First-principles data

hexagonal Co$_2$ScC (space group #180) by SevenNet-0 (machine-learned potential) => formation energy per atom -0.36 eV/atom
orthorhombic CuLi$_7$ (space group #47) by r2SCAN => density of states within about 0.2 eV of the Fermi energy 0.381 states/eV per atom, energy relative to the Cmmm phase 7.37 meV per atom
Mg7Tl (space group P-6m2) by PBEsol => formation energy per atom -0.03 eV/atom
tetragonal GaCo$_4$ (space group #87) by TM => density of states within about 0.2 eV of the Fermi energy 1.183 states/eV per atom, near-E$_F$ spin polarization -67.82 %, max. atomic spin moment m$_s$ 1.479 Bohr magnetons
trigonal Al$_2$TeO$_6$ (space group #162), +3% equibiaxial strain in (11-20) by LDA (remark: doubtful) => harmonic mean of the directional hole effective masses 0.850 m_0
Zr7C3N4 (space group R-3m), -1% uniaxial strain along [11-20] by PET-MAD-S 1.6 (machine-learned potential) => volume 12.5 A^3/atom
Y2Mn3CoSi4 (space group P-4m2) by PET-OMat-S (machine-learned potential) => formation energy per atom -0.69 eV/atom
trigonal Al$_6$In$_2$P$_5$As$_3$ (space group #156) by PET-OMAD-S (machine-learned potential) => formation energy per atom -0.41 eV/atom